First-principles data

| formula | space group | functional | remark | highest optical phonon frequency at Γ [1/cm] |
|---|---|---|---|---|
| 6H-IrSrO$_{3}$ | - | r²SCAN | has imaginary modes; without LO-TO splitting | 649 |
| VMnLiF$_{6}$ | P321, trigonal | r2SCAN+U | without LO-TO splitting | 587 |
| fresnoite-type barium titanium germanate | P4bm, tetragonal | r²SCAN | without LO-TO splitting | 900 |
| Sc$_{2}$Sr$_{3}$TeO$_{9}$ | P$\bar{3}$m1, trigonal | r²SCAN | has imaginary modes; without LO-TO splitting | 827 |
| GaZnON | Pmc2$_{1}$, orthorhombic | r²SCAN | without LO-TO splitting | 686 |
| Sr2ZnUO6 | P21/c | r²SCAN | without LO-TO splitting | 734 |
| thallium(I) orthoborate | P6$_{3}$/m, hexagonal | r²SCAN | without LO-TO splitting | 1211 |
| ZnRhZr$_{4}$ | P4/mmm, tetragonal | r²SCAN | without LO-TO splitting | 229 |